orthorhombic Pca2_1 Hf0.5Zr0.5O2 with Gd and Sc on 6.25% and 6.25% of the cation sites and compensating V_O on 3.12% of the O sites, no applied stress, random alloy modelled by one Hf14Zr14Gd2Sc2O62 SQS, single-domain, axis convention: 1 the longest axis, 3 parallel to P on the fluorite-referenced branch | r2SCAN+rVV10 (remark: not checked against measurements; the polar phase is strongly distorted) | elastic stiffness constant C44: 67 GPa | elastic stiffness constant C55: 56 GPa | elastic stiffness constant C66: 89 GPa
OH/H-terminated Si(100)-(2×1) (one of each per dimer, all OH on the same side of the dimer row), surface O atom (bonded to 2 H; donating an H bond to F, donating an H bond to O; 1.0 Å above the adsorbate-free surface's top heavy atom) beside reacted XeF2 (split into Xe (with no bond to the surface) and 2 × F (on Si)), coverage 0.85 × 10¹⁴ cm⁻² | r2SCAN+rVV10 (remark: other products may be lower) | d_O-H: 0.96 Å | d(H···O) of the donated H-bond: 2.21 Å | d(H···F) of the donated H-bond: 2.14 Å
EtCpH adsorbed on bare Cu(111), coverage 1.14 × 10¹⁴ cm⁻², molecular state | r2SCAN+rVV10 | E_def,surf: 0.11 eV | E_def(adsorbate): 0.23 eV | interaction energy between the deformed adsorbate and the deformed surface: -1.41 eV | nonlocal correlation contribution to the adsorption energy (dispersion): -0.63 eV
a-InGaZnO4 (cooling rate 3 K/ps), O atom (bonded to 2 Ga and 2 Zn; to 1 In, 2 Ga and 1 Zn without the defect; 3.67 Å from the defect) at interstitial H (charge +1; as a hydroxyl; nearest metals In at 2.6 Å, Zn at 2.6 Å, In at 2.6 Å, Ga at 2.7 Å and Zn at 2.9 Å) | LAK on r2SCAN geometries (remark: such values missed their lab check; a learned potential made the glass; includes a lasting rearrangement of the glass) | electric quadrupole coupling constant C_Q of the O-17 nucleus: 3.49 MHz
MoF6(ads) on surface-fluorinated monoclinic-phase HfO2(-111) with 18.3 F per 100 Å², coverage 0.76 × 10¹⁴ cm⁻², molecular state | r2SCAN+rVV10 (remark: not checked against measurements; the surface is metastable, as it has a lower form; a bond of the surface opens) | adsorbate binding energy Eb (more negative = stronger binding): -0.54 eV
4H-SiC (space group P63mc), interstitial P | r2SCAN with HSE06 band edges (remark: a lower state may be missing; the host's gap may be too narrow) | (+/-) thermodynamic transition level above the valence band edge: 2.31 eV | (+/-) thermodynamic transition level below the conduction band edge: 0.83 eV
rutile-phase TiO2 containing 2 Sc in place of Ti and 1 vacant O site per 8 formula units, -2% biaxially strained (001) film, most stable arrangement identified, orthorhombic Imm2, axes as in ideal rutile, taking a ≤ b | DFT (LDA) (remark: the same calculation in r2SCAN+rVV10 missed its lab check; r2SCAN+rVV10 missed a lab check of how strain shifts anatase's soft mode; undoped rutile TiO2 comes out much too soft) | soft TO mode frequency for E ∥ a: 220 cm^-1 | soft-mode frequency along the b axis: 220 cm^-1 | polar soft-mode frequency ωSM along c: 273 cm^-1 | Δε_soft/ε_ion along a: 0.16 | fractional soft-mode contribution to ε_ion along b: 0.16 | soft-mode share of the c-axis lattice permittivity: 0.42
SiH3(NMe2) adsorbed on bare Ge(100), with buckled dimers (p(2×2)), coverage 0.78 × 10¹⁴ cm⁻², molecular state | ωB97M-V//r2SCAN+rVV10 (remark: the same calculation in r2SCAN+rVV10 missed its lab check) | adsorbate binding energy Eb (more negative = stronger binding): -1.58 eV